Calculated properties

Crystal; Symmetry; Theory; Result
sinhalite (AlBMgO4); -; r2SCAN meta-GGA; "rms displacement u_rms of B along [100] at T = 298 K 0.066 Å; rms vibrational amplitude of B in the b direction at 298 K 0.060 Å; u_rms of B along c at 298 K 0.053 Å; rms displacement u_rms of O along [100] at T = 298 K 0.064 Å; rms vibrational amplitude of O in the b direction at 298 K 0.060 Å; u_rms of O along c at 298 K 0.058 Å"
LaMg2N4Nb; Pmn2_1; r2SCAN meta-GGA; "rms displacement u_rms of Nb along [100] at T = 298 K 0.060 Å; rms vibrational amplitude of Nb in the b direction at 298 K 0.068 Å; u_rms of Nb along c at 298 K 0.072 Å; rms displacement u_rms of N along [100] at T = 298 K 0.082 Å; rms vibrational amplitude of N in the b direction at 298 K 0.087 Å; u_rms of N along c at 298 K 0.091 Å"
LuO6Y3; C2; r2SCAN meta-GGA; "rms displacement u_rms of Lu along [100] at T = 298 K 0.061 Å; rms vibrational amplitude of Lu in the b direction at 298 K 0.061 Å; u_rms of Lu along c at 298 K 0.061 Å; rms displacement u_rms of Y along [100] at T = 298 K 0.063 Å; rms vibrational amplitude of Y in the b direction at 298 K 0.063 Å; u_rms of Y along c at 298 K 0.063 Å"
H2O5Sr3V2; Immm; r2SCAN meta-GGA; "rms displacement u_rms of O along [100] at T = 298 K 0.091 Å; rms vibrational amplitude of O in the b direction at 298 K 0.075 Å; u_rms of O along c at 298 K 0.070 Å; rms displacement u_rms of H along [100] at T = 298 K 0.109 Å; rms vibrational amplitude of H in the b direction at 298 K 0.158 Å; u_rms of H along c at 298 K 0.161 Å"
ordered TiGe0.25Si1.75; P-1; r2SCAN meta-GGA; "rms displacement u_rms of Si along [100] at T = 298 K 0.063 Å; rms vibrational amplitude of Si in the b direction at 298 K 0.073 Å; u_rms of Si along c at 298 K 0.066 Å"
BiOPSr4; I4mm; r²SCAN+rVV10; "u_rms of O along c at 298 K 0.113 Å; rms vibrational amplitude of oxygen in a direction perpendicular to c at 298 K 0.085 Å"
BiPSr2Zn; P2_1/m; r²SCAN+rVV10; "rms displacement u_rms of Sr along [100] at T = 298 K 0.132 Å; rms vibrational amplitude of Sr in the b direction at 298 K 0.105 Å; u_rms of Sr along c at 298 K 0.110 Å; rms displacement u_rms of Zn along [100] at T = 298 K 0.111 Å; rms vibrational amplitude of Zn in the b direction at 298 K 0.118 Å; u_rms of Zn along c at 298 K 0.135 Å"
γ-TiCu; P4/nmm; r2SCAN meta-GGA; "u_rms of Ti along c at 298 K 0.069 Å; rms vibrational amplitude of titanium in a direction perpendicular to c at 298 K 0.070 Å; u_rms of Cu along c at 298 K 0.078 Å; rms vibrational amplitude of copper in a direction perpendicular to c at 298 K 0.090 Å"